DFT results

trigonal cobalt platinum nickel silicide CoPtNi2Si5 (P3m1, no. 156), As_Si (site 5 of 5), sublattice concentration 1/20
functional: r2SCAN meta-GGA
density of states within about 0.4 eV of the Fermi level: 0.363 states/eV per atom

LaFeAl11 (P-1), neutral H interstitial, 26-atom cell
functional: r2SCAN meta-GGA
density of states within about 0.4 eV of the Fermi level: 0.414 states/eV per atom

monoclinic nickel silver sulfide NiAgS4 (P2/c, no. 13)
functional: r2SCAN meta-GGA
lattice constant a: 7.719 Å
lattice constant b: 3.982 Å
lattice constant c: 8.428 Å

CdHgSSe (P3m1), neutral Hg vacancy (next to 3 S and 1 Se), 36-atom cell, from the pure elements
functional: AM05
remark: doubtful: it includes the strain energy of another functional's geometry
formation energy: 2.4 eV